DFT results

TeSe₅ (#5), small electron polaron by r2SCAN+rVV10 (remark: no self-trapped carrier was found) → self-trapping energy 0.00 eV
Nb₂O₂(Se₂O₅)(SeO₃)₂ (#7), F atom occupying an O lattice site, Wyckoff site 2a, (x, y, z) = (0.59, 0.1, 0.33), atomic chemical potentials minimizing the defect formation energy by r2SCAN with HSE06 band edges → defect formation energy at the valence band maximum (q = +1) -1.39 eV, defect formation energy at the valence band maximum (q = 0) 1.60 eV, defect formation energy at the valence band maximum (q = -1) 4.02 eV
Sr₂BN₂Cl (#62), (201) surface plane, outermost layer Cl, subsurface Sr, from the bulk band edges by r²SCAN → ionization potential (IP) 3.74 eV
intermetallic CaPtGa₂ (#63), (021) surface plane, outermost layer Ca, subsurface Ga by r²SCAN → direction-averaged surface stress (tensile positive) 0.9 N/m
LiSbF₆ (#148), Mo atom occupying a Sb lattice site by r2SCAN with HSE06 band edges → emission linewidth at 300 K for hole capture by the 0 charge state 0.79 eV
rhombohedral perovskite LaGaO₃, Mg atom occupying a Ga lattice site by r2SCAN with HSE06 band edges → no. of unpaired electrons for defect charge +1 0.00, no. of unpaired electrons for defect charge 0 1, no. of unpaired electrons for defect charge -1 0.00
ZrTaSb (I4/mmm), (101) surface, ending in half a plane of Ta over Sb by r²SCAN → work function 4.20 eV
Al₄CO₄ (#36), Al antisite on the C site, in the growth environment that most promotes this defect by r2SCAN with HSE06 band edges (remark: further charges may be stable) → E_form (E_F at midgap) 5.97 eV